Simulation summary

Q: What does r²SCAN give for La2AgCu [#123]?
A: The a is 3.734 angstrom, the c-axis length is 7.428 angstrom, the D_calc is 7.202 g/cm³, the mean distance to the closest neighbouring atom is 3.191 angstrom and the minimum nearest-neighbour distance is 3.153 angstrom.

Q: What does SG4 give for Ca3Zn4 [#12]?
A: The density of states within about 0.4 eV of the Fermi energy is 0.684 states/eV per atom.

Q: What does r²SCAN give for Cd substituting for Cu (site 1 of 2) in kesterite Cu2ZnSnSe4 [I-4] (25% Cd)?
A: The a is 5.824 angstrom, the c-axis length is 11.54 angstrom, the doped-site bond distance d_avg, averaged over the 4 nearest neighbours is 2.645 angstrom and the atomic volume change ΔΩ/Ω_0 is 5.911 %.

Task: estimate the PBEsol result for the Ti3MoIr(001) surface [#63] (thickness t = 6.6 Å).
Answer: surface energy 2.48 J m-2

Task: estimate the PBEsol result for the Mn_Ta defect in TaIrSi [#62] (1-in-8 replacement).
Answer: density of states within about 0.4 eV of the Fermi energy 0.407 states/eV per atom, spin polarization ratio near the Fermi energy 9.77 %, total spin moment m_s of the cell 2.558 Bohr magnetons and maximum site-projected spin moment 2.966 Bohr magnetons

Task: estimate the HSE12 result for the Pd_Cu defect (next to 4 Al and 8 Cu) in Cu5Al4 [#139] (1-in-15 replacement).
Answer: density of states within about 0.4 eV of the Fermi energy 0.183 states/eV per atom

Task: estimate the MACE-MPA-0 (machine-learned potential) result for a neutral Sc vacancy (site 2 of 2) in Sc2S3 [C2/c] (30-atom cell, Sc-rich).
Answer: defect formation enthalpy ΔH_f 7.13 eV

Task: estimate the revTPSS result for a sheet of SbSe2 [C2/m] (1 layer).
Answer: IP 5.11 eV